Simulation summary

r2SCAN gives the (10-10) surface of K2GeF6 (P63mc) (ending in half a plane of K over F, from the bulk band edges) an E_vac − E_CBM of 0.7 eV.

r²SCAN with HSE06 band edges predicts that Ti_Sr in strontium titanium nitride (SrTiN₂) (P4/nmm, #129) (remark: further charges may be stable) has an unpaired-electron count n_unp at a net charge of +2 of 0.00 and an unpaired-electron count n_unp at a net charge of +1 of 1.

r2SCAN predicts that a (110)-oriented surface of yttrium cobalt silicide (Y₂Co₃Si₅) (Ibam, #72) (terminated by a half-occupied layer of Y, with Si beneath and, on the other side, terminated by a half-occupied layer of Y, with 2 Si beneath) has a mean surface energy γ of 1.95 J/m^2 and an azimuthally averaged mean surface stress (tensile > 0) of 0.9 N/m.

r²SCAN+rVV10 gives KN₂SO₂F₅ (P2₁/m, #11) an E_exf of 12.1 meV Å⁻², an exfoliation energy of 15 meV/atom, a monolayer ionization energy of 7.59 eV and an electron affinity EEA of the free-standing monolayer of 3.43 eV.

r²SCAN+rVV10 gives intermetallic Ba₄PdAg (C2/c, #15) a minimum barium–palladium bond distance d_min of 3.11 Å and a minimum barium–silver bond distance d_min of 3.26 Å.

r2SCAN gives the (103) surface of Bi2O2S (I4/mmm) (ending in O over Bi) a displacement of surface oxygen atoms away from the middle of the slab of 0.09 Å.

r²SCAN with HSE06 band edges gives As_Te in arsenopyrite-type RuSbTe (at the allowed chemical potentials that minimize its formation energy) a defect formation energy with EF halfway between the VBM and CBM of 0.40 eV.

r²SCAN with HSE06 band edges gives Biᵢ in bismuth tungsten oxide (Bi₂WO₆) (Pca2₁, #29) (at the allowed chemical potentials that minimize its formation energy) (remark: further charges may be stable) a defect formation energy with EF halfway between the VBM and CBM of 2.45 eV.